Calculated properties

r2SCAN+rVV10 predicts that a Ba(110)/Al-terminated Ti3AlC2(0001) stack has a work of adhesion Wad (at most 2γ_metal) of 0.88 J/m². r2SCAN+rVV10 gives a Cd(0001)/Al-terminated Nb2AlC(0001) stack a work of adhesion Wad (at most 2γ_metal) of 1.03 J/m². r2SCAN+rVV10 predicts that an Au(111)/W2B(101) stack has a work of adhesion Wad (at most 2γ_metal) of 2.08 J/m². r2SCAN+rVV10 predicts that a Bi(0001)/MoN(10−11) stack has a work of adhesion Wad (at most 2γ_metal) of 0.48 J/m². r2SCAN+rVV10 predicts that a Cd(0001)/TaSi2(11−21) stack has a work of adhesion Wad (at most 2γ_metal) of 1.02 J/m². r2SCAN+rVV10 predicts that a Bi(0001)/W-terminated WC(0001) stack has a work of adhesion Wad (at most 2γ_metal) of 0.54 J/m². r2SCAN+rVV10 predicts that a Zn(0001)/MoN(0001) stack has a work of adhesion Wad (at most 2γ_metal) of 1.60 J/m². r2SCAN+rVV10 gives a Zn(0001)/TaN-terminated Ta2N(11−21) stack a work of adhesion Wad (at most 2γ_metal) of 1.41 J/m².